First-principles data

RPBE on r2SCAN geometries predicts that Fe on Pt's site at the intrinsic stacking fault on (111) in Pt [Fm-3m] (remark: not checked against measurements) has a segregation energy at the site closest to the fault plane (negative = bound) of 0.011 eV and a segregation energy at the lowest-energy site near the fault (negative = bound) of -0.028 eV. r2SCAN on r2SCAN+rVV10 geometries gives a free-standing HfO<sub>2</sub> slab (parent phase: monoclinic P21/c, orientation: (011), cation layers: 8) (after adsorption of 5 H<sub>2</sub>O per 37 Å² on each of the two surfaces) (remark: not checked against measurements) an energy with respect to the bulk monoclinic (P21/c) phase and isolated H<sub>2</sub>O at 0 K of -230.8 meV per cation. PBEsol ΔSCF on r2SCAN+rVV10 geometries predicts that an N atom (bonded to H and 2 C, and to Si of the surface; donating an H bond to N) of intact adsorbed HNMe2 on bare β-Si3N4(0001) (coverage 0.67 per nm²) (remark: not checked against measurements; the surface is metastable, as it has a lower form) has a core-level N 1s binding-energy shift (relative to N bonded to H and 2 C in gaseous HNMe2) of 1.37 eV. r2SCAN ΔSCF gives a Ti atom (bonded to 1 O at 1.98 Å and 5 N at 2.04 to 2.20 Å; 3.1 Å from the defect's centre; in the electrode's outer plane) at C on O's site (0.8 Å outside the electrode's outer plane) in a stack of monoclinic ZrO2(010) between TiN(001) electrodes with 5.5 more O per nm² (remark: atoms' shifts narrowly missed their lab check; one small model of the interface; includes a wider rearrangement of the stack; atoms move off their sites) a Ti 2p core-level shift relative to the same atom in the defect-free structure of -0.62 eV. r²SCAN predicts that a Ga atom (bonded to 4 O; 3.72 Å from the defect) at an O vacancy (charge 0; the missing O was bonded to 1 Ga and 3 Zn; nearest metals Ga at 1.5 Å, Zn at 1.5 Å, Zn at 2.6 Å, Zn at 2.7 Å and Ga at 3.6 Å) in InGaZnO<sub>4</sub> in the amorphous state (remark: not checked against measurements; a learned potential made the glass; with the core hole its sign may differ) has a Ga 1s binding energy shift in the initial-state approximation, relative to the Ga mean in the pristine film of -0.12 eV and a ΔE<sub>B</sub>(Ga 1s, initial state) with respect to the same site in the defect-free cell of -0.02 eV. r2SCAN+rVV10 on rescaled rev-vdW-DF2 geometries gives the Si-terminated PtSi(011) slab with S substituted at one Si site 3.1 Å below the surface (b < a < c setting) (remark: the same calculation in rev-vdW-DF2 missed its lab check on pure metals) a substitutional formation energy E<sub>f</sub> (μ_S from gaseous H<sub>2</sub>S minus H<sub>2</sub>, μ_Si from bulk solid Si) of 2.37 eV and an energy of segregation from the corresponding site 5.1 Å deep to this site (negative if favorable) of 0.33 eV. harmonic transition-state theory on optB88-vdW//rev-vdW-DF2 gives the reaction H2* → 2 H* on Ru(10-15) (remark: the same calculation in rev-vdW-DF2 missed its lab check on barriers; it probably has a faster way to split) a log10 k<sub>f</sub>(200 °C) in s⁻¹ of 12.1, a log10 k<sub>f</sub>(300 °C) in s⁻¹ of 12.3, a log10 k<sub>f</sub>(400 °C) in s⁻¹ of 12.4, a log10 of the reverse rate coefficient in s⁻¹ per surface site at 300 °C, for unit coverages of the reacting species of 7.0 and a log10 of the reaction probability per gas-surface collision at 300 °C of 0.0. DFT-LDA predicts that the layered Ruddlesden-Popper perovskite Sr<sub>2</sub>TiO<sub>4</sub> (unstressed I4/mmm phase, ideal Ruddlesden-Popper setting with a ≤ b) (remark: the same calculation in PBEsol on the r2SCAN+rVV10 structure missed its lab check) has a high-frequency dielectric constant along a of 5.15, an optical dielectric constant along the b axis of 5.15 and a cc component of the high-frequency dielectric tensor ε<sub>∞</sub> of 4.85.